Mg on Hf's site next to interstitial Cu in monoclinic HfO2 [P21/c] (charge 0, spin 1/2, about C1 symmetry, nucleus: Cu with 4 O at 1.90 to 1.95 Å, 1 Mg at 2.46 Å and 1 Hf at 2.65 Å, part of the defect and with the most spin) was studied in HSE06 (remark: transition-metal guests' couplings missed their lab check; much of the isotropic part may be the PAW potential's error; the orbital term is left out, and may be large), where its A_iso(⁶³Cu) equals -350 MHz. Within r2SCAN on HSE06 geometries, the Ga_Si–Cu_i pair in quartz (silica) [P3221] (charge -1, spin 1/2, about C1 symmetry, nucleus: Cu with 2 O at 1.96 to 2.29 Å and 1 Si at 2.34 Å, part of the defect and with the most spin) (remark: transition-metal guests' couplings missed their lab check; this charge is never the stable one) is found to have an A_iso(⁶³Cu) of 3242 MHz and an axial hyperfine parameter b of copper-63 (A∥ = a_iso + 2b) of 40.1 MHz.